With PBEsol, we obtain for NiCo3 (P6_3/mmc) (partner: Al(001), face: (1 0 0)) a PBEsol work of adhesion Wad of the interface with Al(001) of 3.64 J m-2, a PBEsol wetting ratio with Al(001) of 1.68 and an interface energy with Al(001) (PBEsol) of 0.11 J m-2.